Simulation summary

| Crystal | Symmetry | Case | Theory | Result |
|---|---|---|---|---|
| CaPdAuGa | R3m | - | HSE | N(E) within ~0.2 eV of E_F 0.379 states/eV per atom; average band velocity magnitude at E_F 8.889 10⁵ m/s |
| NbPtSi2 | P4/nmm | on the lattice of NbNiSi2 | PBEsol+SOC | N(E) within ~0.2 eV of E_F 0.446 states/eV per atom |
| ordered RuGa0.5Al0.5 | P4/mmm | - | LDA | N(E) within ~0.2 eV of E_F 0.789 states/eV per atom; average band velocity magnitude at E_F 4.735 10⁵ m/s; polycrystalline shear modulus in the Voigt-Reuss-Hill approximation 113.9 GPa; Young's modulus E in the Hill approximation 294.7 GPa; stiffness matrix element C11 355.9 GPa; stiffness matrix element C12 179.9 GPa |
| ordered K0.5Li0.5BeSb | P-3m1 | cell parameters taken from KLiBe2As2 | LDA | N(E) within ~0.2 eV of E_F 0.096 states/eV per atom |
| Ir2Si | I4/mmm | cell parameters taken from Pt2Si | HSEsol | N(E) within ~0.2 eV of E_F 0.574 states/eV per atom; average band velocity magnitude at E_F 8.529 10⁵ m/s |
| Nb3Si5As | C2 | - | MS1 | N(E) within ~0.2 eV of E_F 0.300 states/eV per atom |
| Mo2IrRh | P4/mmm | - | PBEsol+SOC | N(E) within ~0.2 eV of E_F 0.549 states/eV per atom; average band velocity magnitude at E_F 6.552 10⁵ m/s |
| CuNbAl2 | P4/mmm | - | LAK | N(E) within ~0.2 eV of E_F 0.256 states/eV per atom; average band velocity magnitude at E_F 6.117 10⁵ m/s |
| Ta7Mo | Cmmm | - | optPBE-vdW | N(E) within ~0.2 eV of E_F 1.229 states/eV per atom |
| orthorhombic VIr | - | - | BEEF-vdW | N(E) within ~0.2 eV of E_F 0.634 states/eV per atom; average band velocity magnitude at E_F 2.842 10⁵ m/s |
| Zr3MnO | Pm-3m | - | HSE | N(E) within ~0.2 eV of E_F 0.510 states/eV per atom; spin polarisation in the vicinity of the Fermi level -30.78 %; highest spin moment of any atom 4.423 μB |
| TiNiGe | P-6m2 | cell parameters taken from TiIrGe | r²SCAN | N(E) within ~0.2 eV of E_F 0.600 states/eV per atom; average band velocity magnitude at E_F 2.740 10⁵ m/s; spin polarisation in the vicinity of the Fermi level -13.42 % |